First-principles data

VCl3 (P63/mcm), double counting: following, kelvin: 600 by PBEsol+DMFT at 600 K => proportion of states on the magnetic ions at that gap's poorer edge 0.0 %
KNiFeF6 (P4_2/mmc) by r2SCAN+U => cell volume per atom 13.7 Å^3/atom
ordered Mg0.5Zn0.5S (R-3m) by r2SCAN+rVV10 => calculated density 3.81 g/cm³, energy above the lowest-energy combination of other phases 158 meV atom⁻¹, cohesive energy (E_coh) 3.58 eV atom⁻¹
BaLu2O4 (Fd-3m) by r2SCANh => theoretical bandgap energy 4.22 eV
LiNiF4 (I41md) by a test of r2SCAN+U's magnetic order (no splitting calculated) => mean altermagnetic spin-splitting energy calculated with the HSE06 hybrid functional 0.000 eV
CaCuMn2O6 (Cmmm) by r2SCAN+U => cell volume per atom 10.3 Å^3/atom
Ti7Nb9 (P-43m) by r²SCAN => cell volume per atom 17.8 Å^3/atom
MnSO4·H2O (C2) by r2SCAN+U => calculated density 2.58 g/cm³, energy above the lowest-energy combination of other phases 46 meV atom⁻¹ [measured: MnSO4(H2O)1 (monoclinic, C2/c): density = 2.95 g/cm³ (298 K)]
NaCN (Imm2) by r2SCAN+rVV10 => cell volume per atom 15.5 Å^3/atom
SrFeVO5 (C2/c) by r2SCAN+U => cell volume per atom 13.1 Å^3/atom
LiAsO2 (P2/c) by HSE => theoretical bandgap energy 5.13 eV
Sc4Hf6Co2Ni7 (P-1) by r²SCAN => calculated density 9.50 g/cm³, energy above the lowest-energy combination of other phases 92 meV atom⁻¹, cohesive energy (E_coh) 5.43 eV atom⁻¹, total DOS at the Fermi energy 0.62 per eV per atom
PbCd2O4 (Pbam) by r²SCAN => cell volume per atom 13.4 Å^3/atom
Ti2MoAl (I4/mmm), (114)-oriented surface by r²SCAN => electron work function 4.41 eV
Fe11Si5 (Pm-3m) by r²SCAN (remark: the magnetic order is undecided) => maximum local magnetic moment 2.81 Bohr magnetons, saturation magnetization 1.09 T, magnitude of the spin polarization at the Fermi level 39 %, E(lowest non-FM order) − E(FM) 15 meV per magnetic atom
LiBSe2 (I-42d) by r²SCAN => QTAIM atomic charge q(Se) -0.86 e